Q: What does the Bethe-Salpeter equation (on r2SCAN's bands) give for bismuth zinc oxide (Bi2Zn3O6) (I-43m, No. 217) (gap: G0W0)?
A: The BSE-calculated electron–hole binding energy of the lowest-lying spin-singlet exciton is 0.336 eV, the energy of the first bright exciton relative to the lowest singlet is 111 meV, the splitting between the lowest singlet and the first non-dark singlet is 111 meV, the total oscillator strength per unit volume of the lowest-energy bright exciton is 1.87 per nm³ and the oscillator strength f of the lowest-energy bright exciton, maximized over light polarization is 1.9 per nm³.

Q: What does r2SCAN, intrinsic part, bands filled at 300 K give for Pt2BiS (P4/nmm)?
A: The spin Hall conductivity (r2SCAN) is 357 ħ/e S/cm and the r²SCAN intrinsic SHC for a spin current polarized along its flow direction is 94 ħ/e S/cm.

Q: What does DFT (r2SCAN) give for indium tungsten oxide (In3W5O15) (P4/mbm, No. 127)?
A: The compression modulus is 214 GPa.

Q: What does HSE06, on the structure from r2SCAN, of the electrons alone, at long wavelengths give for SrGeO3 (P-1, No. 2)?
A: The birefringence Δn calculated with HSE06 is 0.018 and the n (HSE06) is 1.702.

Q: What does DFT (r2SCAN) give for silver titanium sulfide (AgTiS2) (P63/mmc, No. 194)?
A: The total magnetic moment per atom is 0.0 μ_B/atom.

Task: estimate the DFT (r2SCAN) result for gold titanium tantalum oxide (Au3TiTa3O11) (R-3c, No. 167).
Answer: total magnetic moment per atom 0.0 μ_B/atom

Task: estimate the DFT (r2SCAN) result for CaCuSF (P4/nmm, No. 129).
Answer: lattice contribution to the thermal conductivity at 300 K, maximized over direction (Boltzmann equation, r2SCAN functional) 2.49 W/(m·K)

Q: What does MPB, on r2SCAN with the gap of HSE06 give for GaAlTeO6 (P42nm)?
A: The minimum wavelength for anomalous GVD in a waveguide is 551 nm.

Task: estimate the r2SCAN+rVV10 result for Li3LuAt6 (C2/m, No. 12).
Answer: ρ_calc 6.88 g/cm^3 and formation energy ΔEcp relative to the most competing phases 4 meV atom⁻¹

Q: What does DFT (r2SCAN) give for the (131) surface of Ti3CN (C2/m)?
A: The work function φ is 3.6 eV.

Task: estimate the r2SCAN+rVV10 with independent particles and HSE06's gap, where absorption reaches 1 per μm result for Hf2O3Se (P21, No. 4) (gap: HSE06, wavelength: 589, thickness: 500) (remark: by direct transitions alone, 0.16 eV above the indirect gap).
Answer: E(α = 1 μm⁻¹) 3.87 eV

Q: What does r2SCAN+U give for NiGe(BO3)2 (R-3, No. 148)?
A: The ρ_calc is 4.82 g/cm^3 and the formation energy ΔEcp relative to the most competing phases is -12 meV atom⁻¹.

Task: estimate the DFT (r2SCAN) result for intermetallic MnNiAl2 (P4/mmm, No. 123).
Answer: cell volume per atom 13 Å3/atom

Task: estimate the G0W0@r2SCAN result for niobium selenide (NbSe4) (P4/mcc, No. 124).
Answer: G0W0 quasiparticle lifetime of electrons 2 eV above the Fermi level 7.2 fs, G0W0 electron inelastic mean free path at 2 eV 1.9 nm, G0W0 electron inelastic mean free path at 5 eV 0.6 nm, τh at 2 eV (G₀W₀) 8.7 fs and G0W0 hole inelastic mean free path at 2 eV 2.2 nm

Q: What does DFT (r2SCAN) give for BiGeAsO6 (P312, No. 149)?
A: The shear modulus is 83 GPa and the Young's modulus of elasticity is 215 GPa.

Task: estimate the DFT (r2SCAN) result for the (001) surface of Pb6ZrO8 (I4/mmm).
Answer: ionization energy 4.5 eV

Q: What does r2SCAN+U give for Nb3VO5 (P-1)?
A: The cell volume per atom is 12 Å3/atom.

Task: estimate the DFT (r2SCAN) result for the (110) surface of ScNbO4 (I41).
Answer: ionization energy 7.8 eV

Task: estimate the DFT (r2SCAN) result for Sr2Ti3O8 (Cmm2).
Answer: shear modulus 86 GPa and Young's modulus of elasticity 215 GPa

Task: estimate the r2SCANh result for strontium bismuth oxide (SrBi2O4) (C2/m, No. 12).
Answer: total magnetic moment per atom 0.0 μ_B/atom

Q: What does DFT (r2SCAN) give for Cs3CuSiTe4 (Cm, No. 8)?
A: The calculated direct band gap is 1.26 eV.

Task: estimate the DFT (r2SCAN) result for stannite-type Cu2ZnSiTe4.
Answer: calculated band gap Eg 0.5 eV
Experiment gives it a band gap of 1.47 eV (stannite, 300 K, direct).

Task: estimate the r2SCANh result for FeMoO3 (R-3).
Answer: formation energy per atom -1.8 eV/atom

Task: estimate the DFT (r2SCAN) result for indium tin molybdenum sulfide (In3Sn3Mo2S4) (P3m1, No. 156).
Answer: total magnetic moment per atom 0.0 μ_B/atom